Simulation summary

Calculations on a (100)-oriented tetragonal YOF surface (7.6 Å slab) with DFT (r2SCAN) yield a mean nearest-neighbor separation of 2.191 Å, a geometric slab thickness excluding atomic radii of 5.942 Å and a shortest interatomic contact of 2.129 Å.
With DFT (LDA), we obtain for a (101̄0)-cut slab of SnCu (approx. thickness 11 Å, Pt instead of the outermost Sn) a mean nearest-neighbor separation of 2.456 Å, a distance between the outermost atomic planes of 7.436 Å and a distance from a substituted site to the nearest host atom in the film of 2.548 Å.
Calculations on a (100)-oriented K₅Ca₂Bi₃ surface [I4/mmm, no. 139] (11.3 Å slab) with DFT (PBE) yield a mean nearest-neighbor separation of 3.434 Å, a geometric slab thickness excluding atomic radii of 9.422 Å and a shortest interatomic contact of 3.147 Å.
Calculations on the (100) surface of rutile VO2 [P42/mnm] (9.2 Å film) with DFT (PBE) yield a mean nearest-neighbor separation of 1.839 Å, a geometric slab thickness excluding atomic radii of 8.827 Å and a shortest interatomic contact of 1.751 Å.
Calculations on a (111)-oriented cubic Rb₂SnBr₆ surface (6.4 Å slab) with DFT (PBE) yield a mean nearest-neighbor separation of 2.864 Å, a geometric slab thickness excluding atomic radii of 3.068 Å and a shortest interatomic contact of 2.656 Å.
Calculations on the (11-20) surface of rhombohedral LaGaO3 [R-3c] (5.5 Å film) with DFT (PBEsol) yield a mean nearest-neighbor separation of 2.001 Å, a geometric slab thickness excluding atomic radii of 4.683 Å and a shortest interatomic contact of 1.865 Å.
Calculations on the (100) surface of PdNi5 [C2/m] (7.5 Å film) with DFT (PBEsol) yield a mean nearest-neighbor separation of 2.390 Å, a geometric slab thickness excluding atomic radii of 6.034 Å and a shortest interatomic contact of 2.338 Å.
With PBE+D3(BJ), we obtain for a 2D sheet of HfSnS₂Se₂ [Pm, no. 6] (2 layers thick) a mean nearest-neighbor separation of 2.579 Å, a distance between the outermost atomic planes of 9.111 Å and a mean interlayer distance of 6.018 Å.
With DFT (PBEsol), we obtain for the (100) surface of Te5Se [C2] (17.6 Å film) a mean nearest-neighbor separation of 2.762 Å, a geometric slab thickness excluding atomic radii of 16.35 Å and a shortest interatomic contact of 2.625 Å.
Calculations on the (0001) surface of Fe3Sn [P63/mmc] (6.4 Å film) with DFT (PBEsol) yield a mean nearest-neighbor separation of 2.485 Å, a geometric slab thickness excluding atomic radii of 4.823 Å and a shortest interatomic contact of 2.386 Å.
Calculations on a (010)-oriented ordered GaAs₀.₈Sb₀.₂ surface [Cm, no. 8] (8.1 Å slab) with DFT (PBEsol) yield a mean nearest-neighbor separation of 2.455 Å, a geometric slab thickness excluding atomic radii of 6.974 Å and a shortest interatomic contact of 2.418 Å.
With DFT (PBEsol), we obtain for a (010)-oriented CoPtCu₅ surface [Cm, no. 8] (5.2 Å slab) a mean nearest-neighbor separation of 2.396 Å, a geometric slab thickness excluding atomic radii of 3.844 Å and a shortest interatomic contact of 2.230 Å.